DFT results

CoNi4Si10 (space group R-3m), at 6 GPa by DFT (PBE) => calculated bandgap 0.00 eV
Nb12Pt2AgAl (space group P2/m) by LAK => electronic DOS in a window of about ±0.4 eV centered on the Fermi energy 0.955 states/eV per atom